* rhombohedral Li5Sn2 (R-3m), at the r2SCAN equilibrium geometry: LAK + Boltzmann transport with a constant mean free path (remark: the same calculation in r2SCAN missed its lab check) weak-field ordinary Hall coefficient at 295 K with the magnetic field along the a axis 2.76 ×10⁻¹⁰ m³/C, ordinary weak-field Hall coefficient at 295 K with the field along the c axis (negative for electron-like carriers) 2.24 ×10⁻¹⁰ m³/C, direction-averaged ordinary low-field Hall coefficient RH at 295 K (negative for electrons) 2.59 ×10⁻¹⁰ m³/C
* SiH3F adsorbed on the Co/Si-terminated CoSi(100) surface: r2SCAN+rVV10//rev-vdW-DF2 (remark: the same calculation in rev-vdW-DF2 missed its lab check on binding energies; some starts fell apart, so it may be short-lived; the slab's lower magnetic state isn't used) adsorption Gibbs free energy ΔG_ads(T, p) at T = 200 °C and p = 10 Pa, harmonic approximation -0.21 eV, adsorption Gibbs free energy ΔG_ads(T, p) at T = 300 °C and p = 10 Pa, harmonic approximation 0.02 eV, adsorption Gibbs free energy ΔG_ads(T, p) at T = 400 °C and p = 10 Pa, harmonic approximation 0.25 eV